{"compound": "AgOSeY", "space_group": "R-3m, #166", "method": "LDA", "direction-averaged hole mass mh (harmonic mean) [m₀]": 0.946}